DFT results

| formula | symmetry | case | functional | remark | result |
|---|---|---|---|---|---|
| amorphous WO3 with 4.1 OH/nm² (model of the native oxide on W) | - | pyridine adsorbed, cell footprint 1.46 nm², gas pressure set to 10 Pa | transition-state theory on rev-vdW-DF2//r2SCAN+rVV10 | not checked against measurements; one patch of a glass that a learned potential made | base-10 logarithm of the equilibrium fractional coverage of the intact adsorbate at 250 °C, without reactions -3.6 |
| Si surface vacancy on CrB-structured ZrSi(010) with Si termination | - | bulk-terminated, minimum-surface-energy termination | DFT (r2SCAN) | not checked against measurements | jump attempt frequency across [001] in Vineyard's harmonic transition state theory 8.8 THz; magnitude of the imaginary frequency at the saddle point, across [001] 4.2 THz |
| gas-phase dissociative ionization e⁻ + AlCl3(NMe3) → AlCl3⁺ + NMe3 + 2 e⁻ | - | - | B2GP-PLYP-D3(BJ)//ωB97X-D3(BJ) | not checked against measurements | thermodynamic threshold energy at 0 K 13.32 eV |
| cubic TiN (titanium nitride) | Fm-3m, cubic | - | DFT (r2SCAN) | - | Bader charge of Ti (on the site beside 6 N) 1.82 e; Bader charge of N (on the site beside 6 Ti) -1.82 e |
| the gas-phase dissociation CFClBrI⁺ → CClBrI⁺ + F | - | - | ωB97M-V//ωB97X-D3(BJ) | not checked against measurements | fragmentation energy at 0 K 2.44 eV |
| the D023 Al3Zr(114) / 7 atomic planes of Ta-terminated rock-salt TaN(111) / D023 Al3Zr(114) junction | - | listed from the bottom up, matched at 1:7:1 surface cells, strained by up to 3.5%, each crystal's close-packed rows turned from the last one's by 26° then 26°, the two leads aligned | r2SCAN + Landauer transport | this method missed its lab check on sharp joins of pure metals; an idealized interface | resistance–area product (RA) 3.62 fΩ m²; average probability of electron reflection 58.7 %; specific Landauer conductance (per unit area) 0.1620 ×10¹⁵ S/m² |
| gaseous B(AsH3) | - | name: (arsine)boron | ωB97X-D3(BJ) | - | B Hirshfeld charge -0.21 e; Hirshfeld charge on the arsine ligand 0.21 e; Hirshfeld spin population on the B atom 0.80; Hirshfeld spin population on the arsine ligand 0.20 |
| surface reaction Ir(CH2CHCH2)(CO)2_ads → Ir(CO)2_ads + CH2CHCH2_ads over Ir(211) | - | - | harmonic transition-state theory on r2SCAN+rVV10//rev-vdW-DF2 | the same calculation in rev-vdW-DF2 missed its lab check on barriers | lg(k_fwd/s⁻¹) at 200 °C 9.7; lg(k_fwd/s⁻¹) at 300 °C 10.4; lg(k_fwd/s⁻¹) at 400 °C 10.8; log10 of the backward rate constant in site⁻¹ s⁻¹ at 300 °C and unit coverages 3.0 |
| amorphous 2:1:2 indium-gallium-zinc oxide | - | O atom (of a hydroxyl; neighbours Zn at 1.97 Å (which has 5 O), In at 2.25 Å (6 O); H at 0.983 Å; 0.98 Å from the defect) at interstitial H (charge +1; as a hydroxyl; nearest metals Ga at 2.3 Å, Zn at 2.5 Å, In at 2.5 Å, Ga at 2.6 Å and Zn at 2.9 Å) | LAK ΔSCF on r2SCAN geometries | a learned potential made the glass; without the cell's charged background, about 0.2 eV higher per unit of positive charge | ΔBE(O 1s) relative to the O mean in the defect-free film 1.35 eV |
| amorphous SiO2 with 4.1 OH per nm² | - | reaction APTES → C9H22NO3Si* + H* (by N-H scission, opening one of the surface's Si-O bonds; APTES = (3-aminopropyl)triethoxysilane), 1.45 nm² cell | ωB97M-V//r2SCAN+rVV10 | r2SCAN+rVV10 missed its lab check on barriers; a lower path may exist; one patch of a glass that a learned potential made; the slab has a lower form | Ea from the adsorbed state 1.27 eV; TS energy relative to separated reactants -0.50 eV |
| amorphous 2:1:1 indium-gallium-zinc oxide | - | O atom (bonded to 3 In and 1 Zn; 3.06 Å from the defect) at interstitial H (charge -1; as a hydroxyl; nearest metals In at 2.5 Å, In at 2.7 Å, Zn at 2.8 Å, Zn at 2.8 Å and In at 2.9 Å) | DFT (r2SCAN) | not checked against measurements; a learned potential made the glass; the structure isn't a minimum in HSE06; metals trap two of the electrons, and in HSE06 such forms are almost never as stable as charge +1; includes a lasting rearrangement of the glass; without the cell's charged background, about 0.2 eV higher per unit of positive charge; with the core hole its sign may differ | initial-state O 1s core-level binding energy shift relative to the O average in the defect-free film 0.12 eV; initial-state O 1s core-level shift (CLS) from the same atom's binding energy in the pristine structure 0.37 eV |
| an O vacancy in amorphous Ga2O3 | - | 180-atom sample no. 6 | DFT (r2SCAN) | a learned potential made the glass; not checked against measurements; the RPA puts such levels lower in energy; corrected for the glass's own relaxation | Ec − E(+2/0), lowest-energy site for each charge state -0.02 eV |
| the aqueous cleavage of the Si-Si bond of SiH2(SiH3)-SiH3 (a cluster model of silicon) by water (helped by H3PO4) | - | 3 further explicit waters, etchant at 1 mol/L, an alternative to the lowest path found, direct path with no adduct | ωB97M-V/C-PCM//B3LYP-D4 | this method missed its lab check | Gibbs free energy of activation ΔG‡ at 25 °C for the greatest climb from the reactants or any previously reached minimum 161.2 kJ/mol |
| Si44N62H26 supercell representing amorphous SiN:H with 20 at% H | - | reaction Si-N + HBr → Si-Br + H-N of one molecule with one Si-N bond, site: one bond selected for low TS energy, length: 1.74 Å, attacked Si neighbours: 4 N, leaving N neighbours: 1 H + 2 Si, angles to the bond at N: 115°, 124° | r2SCAN+rVV10 | the glass is a bond-switching model; the molecule falls apart with no barrier; the attacked bond doesn't fully break; includes a lasting rearrangement of the glass | zero-point vibrational energy correction to the reaction energy (isolated molecule and bare glass as reactants) 0.19 eV |
| H loss from H2O* to give OH* and H* on Si-terminated C49-TiSi2(021) (a axis shortest, b axis longest) | - | - | RPBE//rev-vdW-DF2 | not checked against measurements | ΔE of reaction with adsorbates at infinite separation -1.18 eV |
| gaseous Ta(SiCl3)Cl4⁻ | - | doublet, rearranged, anion of: tetrachloro(trichlorosilyl)tantalum | ωB97X-D3(BJ) | - | distance between the tantalum and silicon atoms 2.617 angstrom; shortest Ta–Cl distance 2.311 angstrom |
| the gas-phase protolysis SiHCl3 + HCOOH → SiCl3OCHO + H2 | - | - | transition-state theory with Eckart tunneling on r2SCAN-D4//ωB97X-D3(BJ) | the same calculation in ωB97M-V missed its lab check on rates | base-10 logarithm of the limiting high-pressure rate constant k∞ in cm³ molecule⁻¹ s⁻¹ at 100 °C -25.6; base-10 logarithm of the limiting high-pressure rate constant k∞ in cm³ molecule⁻¹ s⁻¹ at 200 °C -23.3; base-10 logarithm of the limiting high-pressure rate constant k∞ in cm³ molecule⁻¹ s⁻¹ at 300 °C -21.7; base-10 logarithm of the limiting high-pressure rate constant k∞ in cm³ molecule⁻¹ s⁻¹ at 400 °C -20.6 |
| reaction 3 Rh(C2H4)2Cp(g) + 4 SiH4(g) → Rh3Si4(s) + 3 CpH(g) + 6 C2H4(g) + 13/2 H2(g) | - | - | ωB97M(2) with measured sublimation enthalpies and rev-vdW-DF2's formation energy of the solid | the same calculation in ωB97M-V missed its lab check | ΔHr at 298 K -4.23 eV |
| InGaZnO4 (amorphous, low density, 5.53 g/cm³) | - | Ga atom (bonded to 4 O at 1.81 to 1.87 Å), defect-free, melt-quenched sample 4 | DFT (r2SCAN) | such values missed their lab check; a learned potential made the glass | ⁷¹Ga quadrupole coupling C_Q (eQV_zz/h) 19.2 MHz; asymmetry ηQ of the quadrupole coupling tensor 0.59 |
| the gas-phase reaction Hf(CH3O)3Cp + cyclo[OSiH2OSiH2] → Hf(OSiH2OSiH2OCH3)(CH3O)2Cp | - | second reactant: a molecular model of a siloxane ring of two Si; surface modeled: silica | transition-state theory with Eckart tunneling on r2SCAN-D4//ωB97X-D3(BJ) | not checked against measurements; in ωB97M-V at 300 °C it's limited by collisions, so only an upper bound; overstated, as the saddle lies below the reactants | base-10 logarithm of the limiting high-pressure rate constant k∞ in cm³ molecule⁻¹ s⁻¹ at 100 °C -9.6; base-10 logarithm of the limiting high-pressure rate constant k∞ in cm³ molecule⁻¹ s⁻¹ at 200 °C -9.5; base-10 logarithm of the limiting high-pressure rate constant k∞ in cm³ molecule⁻¹ s⁻¹ at 300 °C -9.5; base-10 logarithm of the limiting high-pressure rate constant k∞ in cm³ molecule⁻¹ s⁻¹ at 400 °C -9.5 |
| beta-silicon nitride | - | point defect P_N, charge +1, spin 1/2, on the N site with 3 Si at a mean 1.73 Å, about C3h symmetry, nucleus: N with 3 Si at 1.76 Å, 2.78 Å from the atom with the most spin, mean of 2 alike | DD-PBE0 on HSE06 geometries | this charge is never the stable one | ¹⁴N Fermi contact hyperfine constant 17.3 MHz; ¹⁴N anisotropic hyperfine constant b (A∥ = a + 2b) 6.11 MHz; ¹⁴N nuclear quadrupole coupling constant -1.69 MHz; net unpaired spin inside the atomic Voronoi polyhedron 0.116 electrons |
| orthorhombic RhSi (rhodium silicide) | Pnma, orthorhombic | freestanding [010]-oriented nanowire, 0.75 nm in diameter,, wire stoichiometry Rh5Si5, 10 atoms in the 1D unit cell, temperature 300 K, axial current flow | DFT (r2SCAN) | not checked against measurements; magnetic here, unlike the bulk, perhaps spuriously; functionals differ widely on its moments; its moments gain little, and may vanish with more k-points | ballistic electrical conductance for a chemical potential shift of -0.2 eV 3.05 G₀; ballistic electrical conductance for a chemical potential shift of -0.1 eV 3.13 G₀; ballistic electrical conductance for a chemical potential shift of +0.1 eV 3.71 G₀; ballistic electrical conductance for a chemical potential shift of +0.2 eV 3.67 G₀ |
| GeS2 in the amorphous state | - | reaction S-S + HF → S-F + H-S of one molecule with one S-S bond, average of 3 typical bonds | r2SCAN+rVV10 | this method missed its lab check on reaction energies; a learned potential made the glass; many such bonds gave no path | ΔE_rxn (vs. free molecule + empty glass, negative = favourable) 1.13 eV |
| elementary step SiF* + H* → HF* + Si* on CoSi(100) with mixed Co/Si termination | - | - | rev-vdW-DF2 | not checked against measurements | ΔE of reaction with adsorbates at infinite separation 1.18 eV |